DFT results

According to r²SCAN, Fe₆NiPtN₂ (P4/mmm) (P4/mmm order with 33% unlike pairs) has a crystallographic density D_x of 9.235 g/cm³ and a mean nearest-neighbour (NN) spacing of 2.057 Å.
At the rVV10 level, C₅H₅NO₃S (P2₁/c) shows a m_e* of 2.26 m_e.